DFT results

* the gas-phase ion-pair formation e⁻ + CF3CO → CF3⁻ + CO⁺ + e⁻, parent molecule: trifluoroacetyl radical: B2GP-PLYP-D3(BJ)//ωB97X-D3(BJ) (remark: not checked against measurements) thermodynamic threshold energy at 0 K 12.61 eV